Within r²SCAN, MgZnSnO$_{4}$ [Imma] is found to have a ΔE$_{f}$ of -2.13 eV atom⁻¹.

Al$_{6}$SbAsTe$_{4}$ [C2/m] was studied in HSE, where its ΔE$_{f}$ equals -0.25 eV atom⁻¹.

TiSnPtSe$_{6}$ [P312] was studied in optB88-vdW, where its ΔE$_{f}$ equals -0.55 eV atom⁻¹.

Within r²SCAN, KLi$_{2}$Ag$_{2}$NBr$_{2}$ [R$\bar{3}$m] is found to have a ΔE$_{f}$ of -0.60 eV atom⁻¹.

NbPt$_{2}$ [I4/mmm] was studied in GAM, where its ΔE$_{f}$ equals -0.52 eV atom⁻¹.

HfRuGa$_{5}$ [P4/mmm] was studied in r²SCAN, where its ΔE$_{f}$ equals -0.40 eV atom⁻¹.

Sn2Nb2O7 [C2/m] was studied in optPBE-vdW, where its ΔE$_{f}$ equals -2.35 eV atom⁻¹.

NbFeNiSi$_{2}$ [I$\bar{4}$m2] was studied in optPBE-vdW, where its ΔE$_{f}$ equals -0.42 eV atom⁻¹.

CsNaMg$_{2}$P$_{2}$ [P4mm] was studied in BEEF-vdW, where its ΔE$_{f}$ equals -0.61 eV atom⁻¹.

Within r²SCAN, Sc₂HgSe₂Te₂ [C2, #5] is found to have a ΔE$_{f}$ of -1.06 eV atom⁻¹.

Within r2SCAN+D3(BJ)-ATM, tetragonal rutile SnO$_{2}$ is found to have a ΔE$_{f}$ of -1.92 eV atom⁻¹. When it is measured, the formation enthalpy is -577.6 kJ/mol, or -1.995 eV/atom (tetragonal, 298.15 K).

HfIrAg$_{2}$ [P4/mmm] was studied in PET-OMAD-S (machine-learned potential), where its ΔE$_{f}$ equals -0.22 eV atom⁻¹.

Within DFT-LDA, MoSnS$_{4}$ [I$\bar{4}$] is found to have a ΔE$_{f}$ of -0.36 eV atom⁻¹.

Within r2SCAN+SOC, BaAgCuAs2 [I-4m2] is found to have a ΔE$_{f}$ of -0.55 eV atom⁻¹.

Within r²SCAN, Al2PtPd [P4/mmm] is found to have a ΔE$_{f}$ of -0.96 eV atom⁻¹.

Within optB86b-vdW, Pd$_{3}$WSe$_{5}$ [R3] (remark: doubtful: it includes the strain energy of another functional's geometry) is found to have a ΔE$_{f}$ of -0.04 eV atom⁻¹.